DFT results

An ordered alloy with C on 1 of 32 Si sites in Si (Fd-3m) (neutral Si31C cell of symmetry I-43m) was studied in r2SCAN, where its average lattice constant a (per host unit cell) equals 5.369 Å and its misfit volume per C solute atom with respect to the pure host equals -24.8 Å^3.